Computed values

* Rb$_2$H$_2$Te [C2/c], +0.8% biaxial strain in the (100) plane: PBEsol lowest zone-center optical phonon frequency (negative if imaginary) -112.7 cm-1, relative permittivity ε$_r$ (electronic contribution, averaged over directions) 3.648, static refractive index n(0) averaged over directions 1.910
* zincblende CdSe [F-43m], +1.5% uniaxial strain along [110]: PBE0 lowest zone-center optical phonon frequency (negative if imaginary) 160.3 cm-1
* BeZn$_4$S$_4$Te [R3m], -3.6% uniaxial strain along [11-20]: PET-MAD-S 1.6 (machine-learned potential) lowest zone-center optical phonon frequency (negative if imaginary) 37.78 cm-1
* Sr$_2$TeI$_2$ [P-3m1], +2% biaxial strain in the (0001) plane: vdW-DF-cx lowest zone-center optical phonon frequency (negative if imaginary) 47.15 cm-1
* In$_2$Al$_2$AsSb$_3$ [P-4m2]: GAM lowest zone-center optical phonon frequency (negative if imaginary) 47.02 cm-1
* hcp Ag [P6$_3$/mmc], -1% biaxial strain in the (11-20) plane: HSEsol lowest zone-center optical phonon frequency (negative if imaginary) 76.45 cm-1
* Ta$_4$AlGa [I422]: PBEsol lowest zone-center optical phonon frequency (negative if imaginary) 90.49 cm-1, basal-plane resistivity due to electron-phonon scattering at room temperature 54.35 μΩ-cm, ρ$_{ph}$(300 K) along c 35.62 μΩ-cm, EPC constant λ 0.577, electron mean free path λ (300 K) 3.357 nm
* Mg$_2$CdHg$_4$S$_7$ [R3m]: PET-OMat-S+D3(BJ) (machine-learned potential) lowest zone-center optical phonon frequency (negative if imaginary) 16.80 cm-1
* Cu$_2$AlBS$_4$ [I-4], -0.8% biaxial strain in the (001) plane: PBEsol lowest zone-center optical phonon frequency (negative if imaginary) 91.25 cm-1
* Mg$_2$LiGaS$_4$ [I-42m]: r2SCAN lowest zone-center optical phonon frequency (negative if imaginary) 125.9 cm-1, relative permittivity ε$_r$ (electronic contribution, averaged over directions) 4.088, static refractive index n(0) averaged over directions 2.022, linear birefringence (e-ray index minus o-ray index) 0.029
* Cu2AgZn [P4/mmm]: r2SCAN lowest zone-center optical phonon frequency (negative if imaginary) 121.9 cm-1
* MgZn4SSe4 [I-4m2]: HSE06 lowest zone-center optical phonon frequency (negative if imaginary) 50.09 cm-1
* MgSnCl$_6$ [R-3]: SevenNet-l3i5 (machine-learned potential) lowest zone-center optical phonon frequency (negative if imaginary) 84.89 cm-1
* Hf$_5$GaN$_4$ [I4/m], at 6 GPa: r2SCAN lowest zone-center optical phonon frequency (negative if imaginary) 88.64 cm-1
* zircon-type LuVO$_4$ [I4$_1$/amd], +2% uniaxial strain along [110]: PBEsol lowest zone-center optical phonon frequency (negative if imaginary) 96.14 cm-1, relative permittivity ε$_r$ (electronic contribution, averaged over directions) 4.482, static refractive index n(0) averaged over directions 2.117
* Cd2Al2Se3Te2 [P-3m1]: PBEsol+D3(BJ) lowest zone-center optical phonon frequency (negative if imaginary) 28.42 cm-1
* CsClF$_2$ [C2/m]: r2SCAN lowest zone-center optical phonon frequency (negative if imaginary) 71.50 cm-1, relative permittivity ε$_r$ (electronic contribution, averaged over directions) 2.105, static refractive index n(0) averaged over directions 1.451
* Ga$_2$S$_2$Se [Cc], -1% biaxial strain in the (001) plane: HSE06 lowest zone-center optical phonon frequency (negative if imaginary) 64.90 cm-1
* MoS$_2$ [P-6m2]: r2SCAN+rVV10 lowest zone-center optical phonon frequency (negative if imaginary) 283.6 cm-1
* Co3Si [P63/mmc], +2.4% uniaxial strain along [0001], other dimensions held: HISS lowest zone-center optical phonon frequency (negative if imaginary) -427.5 cm-1
* Pb3CdTe4 [Pmmm]: BEEF-vdW lowest zone-center optical phonon frequency (negative if imaginary) -47.71 cm-1
* Ca$_3$MgPSbI$_2$ [Pm]: r2SCAN lowest zone-center optical phonon frequency (negative if imaginary) 47.34 cm-1
* Bi2O2Te [I4/mmm], +2% uniaxial strain along [001]: HSE06 lowest zone-center optical phonon frequency (negative if imaginary) 23.41 cm-1
* SnSO [P2$_1$2$_1$2]: r2SCAN+rVV10 lowest zone-center optical phonon frequency (negative if imaginary) 51.02 cm-1
* Cu2Ge [Fm-3m]: PET-MAD-S 1.6 (machine-learned potential) lowest zone-center optical phonon frequency (negative if imaginary) 133.5 cm-1
* RbFeF6 [R-3m]: B3LYP lowest zone-center optical phonon frequency (negative if imaginary) 13.35 cm-1
* PdNiO2 [R-3m], +1% biaxial strain in the (0001) plane, other dimensions held: r2SCAN lowest zone-center optical phonon frequency (negative if imaginary) 145.9 cm-1
* H [I4/mmm], at 3 GPa: HSE06+D3 lowest zone-center optical phonon frequency (negative if imaginary) 280.2 cm-1
* Rh$_2$In$_3$ [P-3m1], -2.4% uniaxial strain along [0001]: PET-OMat-S (machine-learned potential) lowest zone-center optical phonon frequency (negative if imaginary) 101.6 cm-1
* Ba2GeAl [R3m]: PBEsol lowest zone-center optical phonon frequency (negative if imaginary) 61.76 cm-1, basal-plane resistivity due to electron-phonon scattering at room temperature 51.65 μΩ-cm, ρ$_{ph}$(300 K) along c 125.3 μΩ-cm, EPC constant λ 0.515, electron mean free path λ (300 K) 4.285 nm
* In$_4$AlSb$_5$ [R3m]: PET-OMAD-S (machine-learned potential) lowest zone-center optical phonon frequency (negative if imaginary) 26.80 cm-1
* HgZn$_3$Se$_2$Te$_2$ [P3m1]: PBEsol lowest zone-center optical phonon frequency (negative if imaginary) 20.64 cm-1